GeIrO4 [#65] by r²SCAN => largest site-resolved magnetic moment 0.32 Bohr magnetons, magnetization 0.00 T, modulus of the electron spin polarization P(EF) 0.00 %, min(E_non-FM) − EFM -13 meV per magnetic atom
intermetallic Mn7Cu2Ga3 [#71], (010) slab by r²SCAN => WF 4.29 eV
β-KSiH3 [#62], compare: mixture by BEEF-vdW (remark: relaxed again to a volume 9% larger than its try's) => E_f (BEEF-vdW) -0.144 eV atom⁻¹, formation energy uncertainty from the BEEF-vdW ensemble 0.093 eV atom⁻¹, ensemble error estimate for the energy with respect to the mixture of competing phases 21 meV/atom, proportion of ensemble members predicting it to be more stable than the competing-phase mixture 23 %
silver tin telluride Ag2SnTe3 [#12] by r2SCAN+rVV10 => enthalpy of formation -0.14 eV atom⁻¹
lead oxide Pb3O2 [#166] by r2SCAN+rVV10 => computed Eg 0.00 eV
potassium iron selenide KFeSe2 [#15] by HSE => computed Eg 1.85 eV
intermetallic ZrNbMoMn3 [#186], double counting: fixed, bands: r2scan, kelvin: 600 by r2SCAN+DMFT at 600 K with a fixed double counting, paramagnetic => paramagnetic DMFT band gap 0.0 eV, maximum persistent local magnetic moment along one axis in the paramagnetic state (DMFT) 0.97 Bohr magnetons, largest single-axis instantaneous local moment from dynamical mean-field theory 2.28 Bohr magnetons
ReMn2GeC [P4/mmm] by r²SCAN => magnetization M 0.00 μ_B/atom
Y3AcAu4Sn4 [P-43m] by r²SCAN => bulk modulus B0 82 GPa
Sb2Si3S6 [P-1] by r2SCAN+rVV10 => enthalpy of formation -0.59 eV atom⁻¹
NiTa2O4Se2 [#14] by r2SCAN+rVV10 (remark: without spin-orbit coupling) => computed Eg 0.05 eV
lanthanum scandium indium nitride LaSc3InN5 [#143] by r²SCAN => cell volume per atom 13.8 Å^3/atom